Computed values

Formula; Symmetry; Method; Result
Sr2Pd4ZnSi3 (strontium palladium zinc silicide); P-4m2; SevenNet-0 (machine-learned potential); "Voigt–Reuss–Hill shear modulus 20.96 GPa; Hill Young's modulus E_H 58.49 GPa; single-crystal elastic constant C11 122.0 GPa; single-crystal elastic constant C12 65.20 GPa; single-crystal elastic constant C13 86.06 GPa; single-crystal elastic constant C33 128.0 GPa"
Zr3AlO; Cmcm; SevenNet-l3i5 (machine-learned potential); "Voigt–Reuss–Hill shear modulus 47.75 GPa; Hill Young's modulus E_H 127.3 GPa; ν_VRH 0.333; polycrystalline longitudinal elastic wave velocity v_l 5.697 km s⁻¹; S-wave velocity of the polycrystalline material 2.852 km s⁻¹; Debye characteristic temperature from elastic data 364.0 K"